First-principles data

rearranged form of bare β-Si3N4(0001), after adsorbing 5.3 H per nm², reaction H(g) → H(surface), 1.50 nm² cell by HSE06//r²SCAN+rVV10 (remark: not checked against measurements; a rebuilt layer, which a real surface needn't reach; its edge-sharing tetrahedra may be unusually reactive) -> mean reaction energy between zero coverage and this coverage -3.61 eV
tetragonal SrTiO3(001) in a reconstructed, hydroxylated SrO-terminated form with OH shared between two Sr and lattice OH, after F substitution of 0.8 OH nm⁻², reaction OH(surface) + HF(g) → F(surface) + H2O(g), 1.21 nm² cell by r²SCAN+rVV10 (remark: not checked against measurements) -> mean reaction energy between zero coverage and this coverage -0.81 eV
initially bare Rh(111), after adsorbing 1.3 N per nm², reaction NH3(g) → N(surface) + 3/2 H2(g), 0.75 nm² cell by RPBE//r²SCAN+rVV10 (remark: r2SCAN+rVV10 missed its lab check; its electronic state is in doubt; r2SCAN+rVV10's magnetism here may be an artefact) -> mean reaction energy between zero coverage and this coverage 0.78 eV
rutile SnO2 with 3.1 substitutions per nm² (2 Br for one O) on its originally clean (110) facet, reaction O(surface) + Br2(g) → 2 Br(surface) + 1/2 O2(g), 1.29 nm² cell by rev-vdW-DF2//r²SCAN+rVV10 (remark: not checked against measurements; sensitive to the slab's thickness) -> mean reaction energy between zero coverage and this coverage -0.38 eV
F-adsorbed Ag(111) (θ = 20.8 F/nm², initially adsorbate-free surface), reaction 1/2 F2(g) → F(surface), 0.86 nm² cell by rev-vdW-DF2//r²SCAN+rVV10 (remark: r2SCAN+rVV10 missed its lab check; a rebuilt layer, which a real surface needn't reach) -> mean reaction energy between zero coverage and this coverage -2.23 eV, incremental reaction energy, averaged from 13.9 per nm² up to this coverage -2.27 eV
Ge(111) terminated with 1 ML Cl (one per top Ge atom) and carrying an extra 1.6 Cl/nm², reaction 1/2 Cl2(g) → Cl(surface), 1.25 nm² cell by HSE06//r²SCAN+rVV10 (remark: r2SCAN+rVV10 missed its lab check on metals; a rebuilt layer, which a real surface needn't reach) -> mean reaction energy between zero coverage and this coverage -0.30 eV
initially bare 4H-SiC(11-20) after adsorption of 18.6 Cl per nm², reaction 1/2 Cl2(g) → Cl(surface), 1.07 nm² cell by HSE06//r²SCAN+rVV10 (remark: r2SCAN+rVV10 missed its lab check on metals; a rebuilt layer, which a real surface needn't reach) -> mean reaction energy between zero coverage and this coverage -1.33 eV, incremental reaction energy, averaged from 14.9 per nm² up to this coverage 0.11 eV
initially bare Mo(211), after adsorbing 4.1 N per nm², reaction 1/2 N2(g) → N(surface), 0.97 nm² cell by r²SCAN+rVV10 (remark: this method missed its lab check; a rebuilt layer, which a real surface needn't reach; r2SCAN+rVV10's magnetism here may be an artefact) -> mean reaction energy between zero coverage and this coverage -1.68 eV, incremental reaction energy, averaged from 2.1 per nm² up to this coverage -1.71 eV